DFT results

Task: estimate the PBEsol result for a (110) slab of orthorhombic tridymite (silica) [C2221] (13.2 Å slab).
Answer: EA 4.9 eV
In the lab, SiO2 (amorphous) shows an electron affinity of 0.9 eV (300 K, approximate).

Task: estimate the LDA result for a (101) slab of zirconia [P42/nmc] (14.7 Å slab).
Answer: EA 3.4 eV
When ZrO2 (phase not stated) is measured, the electron affinity is 2.5 eV.

Task: estimate the HSE06@PBE result for a (110) slab of zircon-type lutetium phosphate (4.8 Å slab).
Answer: EA 2.7 eV

Q: What does rev-vdW-DF2 give for a (010) slab of ordered Ge0.5Si0.5O2 [Cmmm] (12.4 Å slab)?
A: The EA is 5.9 eV.